r2SCAN predicts that C4H8GeO8 [P2_1/c, No. 14] has a bandgap (r2SCAN, SOC not included) of 5.56 eV.

r2SCAN gives NaHgReO4 [Cmcm] a bandgap (r2SCAN, SOC not included) of 2.94 eV.

r2SCAN gives K2GeAs2 [Ibam, No. 72] a bandgap (r2SCAN, SOC not included) of 1.13 eV.

r2SCAN predicts that C14H10Ag2N2O9 [C2/c, No. 15] has a bandgap (r2SCAN, SOC not included) of 2.18 eV.

r2SCAN predicts that Cs2LiNp3O12 [R-3m, No. 166] has a bandgap (r2SCAN, SOC not included) of 1.14 eV.

r2SCAN gives CuZn2SbSe4 [I-42m, No. 121] a bandgap (r2SCAN, SOC not included) of 0.63 eV.

r2SCAN gives thallium mononitrate-III [Pnma, No. 62] a bandgap (r2SCAN, SOC not included) of 3.35 eV.

r2SCAN predicts that CaTa2O6 [Pm-3] has a bandgap (r2SCAN, SOC not included) of 3.00 eV. Experimentally, CaTa2O6 (phase not stated) has a band gap of 4.0 eV.

r2SCAN gives Pb2HgO2IBr [Cm] a bandgap (r2SCAN, SOC not included) of 2.26 eV.

r2SCAN predicts that HfSnS4 [P2/m, No. 10] has a bandgap (r2SCAN, SOC not included) of 0.34 eV.

r2SCAN gives GaBO3 (gallium orthoborate) [Pnma, No. 62] a bandgap (r2SCAN, SOC not included) of 4.52 eV.

r2SCAN gives SrLa2ZnO5 [I4/mcm] a bandgap (r2SCAN, SOC not included) of 3.70 eV.

r2SCAN predicts that CaMgP2O7 (calcium magnesium diphosphate) [P-1, No. 2] has a bandgap (r2SCAN, SOC not included) of 6.10 eV.

r2SCAN predicts that Rb2Se2 [P-62m, No. 189] has a bandgap (r2SCAN, SOC not included) of 1.22 eV.

r2SCAN gives Ag2S [Ama2] a bandgap (r2SCAN, SOC not included) of 0.92 eV. Experiment gives Ag2S (α, P21/c) a band gap of 0.9 eV (bulk, approximate value).

r2SCAN gives Cu2HgO4 [I41/a] a bandgap (r2SCAN, SOC not included) of 0.46 eV.

r2SCAN predicts that Na3LaAc2Te6 [C2/m, No. 12] has a bandgap (r2SCAN, SOC not included) of 1.91 eV.

r2SCAN gives Mg2TeS4 [Fdd2, No. 43] a bandgap (r2SCAN, SOC not included) of 1.40 eV.

r2SCAN predicts that BaY2Te4 [Cmcm, No. 63] has a bandgap (r2SCAN, SOC not included) of 0.78 eV.

r2SCAN gives Sc6CrO12 [R-3, No. 148] a bandgap (r2SCAN, SOC not included) of 1.08 eV.

r2SCAN gives RbLiS [P4/nmm] a bandgap (r2SCAN, SOC not included) of 3.42 eV.

r2SCAN predicts that Sr2ScVO6 [Fm-3m, No. 225] has a bandgap (r2SCAN, SOC not included) of 1.61 eV.

r2SCAN predicts that C5H2N4 [Pca21] has a bandgap (r2SCAN, SOC not included) of 2.63 eV.

r2SCAN predicts that CsRb2TlCl6 [R-3, No. 148] has a bandgap (r2SCAN, SOC not included) of 3.14 eV.

r2SCAN predicts that Pb2SnAs2S6 [P-3] has a bandgap (r2SCAN, SOC not included) of 0.96 eV.

r2SCAN gives Rb3KSb2O5 [Cm, No. 8] a bandgap (r2SCAN, SOC not included) of 3.34 eV.

r2SCAN gives C11H12N2O3S [P-1, No. 2] a bandgap (r2SCAN, SOC not included) of 3.08 eV.

r2SCAN predicts that double perovskite dicesium sodium yttrium hexachloride has a bandgap (r2SCAN, SOC not included) of 5.62 eV.

r2SCAN predicts that Bi3ScO6 [P2_1/c, No. 14] has a bandgap (r2SCAN, SOC not included) of 2.70 eV.

r2SCAN predicts that MgSiF6 [P-31c] has a bandgap (r2SCAN, SOC not included) of 8.89 eV.

r2SCAN predicts that Na2ZnAsH [P2_1/m, No. 11] has a bandgap (r2SCAN, SOC not included) of 1.65 eV.

r2SCAN predicts that KBH4 (potassium tetrahydridoborate) [R-3m, No. 166] has a bandgap (r2SCAN, SOC not included) of 6.52 eV.